DFT results

We ran RPBE on PbSi₅Ge₆ (P3m1, no. 156) (uniaxial [0001] strain of -1%) and found that its mean density of states in a window of roughly ±0.4 eV centred on E_F is 0.103 states/eV per atom, its elastic strain energy is 0.619 meV atom⁻¹ and its uniaxial stress (+ tensile, − compressive) is -0.855 GPa.
We ran DFT (PBE) on Ti4CN3 (Pmmm) and found that its mean density of states in a window of roughly ±0.4 eV centred on E_F is 0.363 states/eV per atom.
We ran DFT (PBEsol) on NiZnSSe (Cm, no. 8) and found that its mean density of states in a window of roughly ±0.4 eV centred on E_F is 0.791 states/eV per atom and its largest on-site spin moment is 0.543 Bohr magnetons.
When Hf₃ZrTi₂N₆ (Pm, no. 6) ((001) in-plane biaxial strain of -0.75%) is calculated with RPBE, the mean density of states in a window of roughly ±0.4 eV centred on E_F is 0.364 states/eV per atom.
We ran r2SCAN meta-GGA on AuCuSn₂ (Imm2, no. 44) ((010) in-plane biaxial strain of +2%) and found that its mean density of states in a window of roughly ±0.4 eV centred on E_F is 0.342 states/eV per atom.
We ran DFT (PBEsol) on Ce₂Zn₁₇ (R3̄m, no. 166) (remark: doubtful) and found that its mean density of states in a window of roughly ±0.4 eV centred on E_F is 0.834 states/eV per atom and its electron spin polarization in an energy window around E_F is 49.00 %.
When Sr3Ir2O7 (I4/mmm) is calculated with AM05, the mean density of states in a window of roughly ±0.4 eV centred on E_F is 0.538 states/eV per atom.
We ran PW91 on Ta3NbS10 (P4mm) and found that its mean density of states in a window of roughly ±0.4 eV centred on E_F is 0.447 states/eV per atom.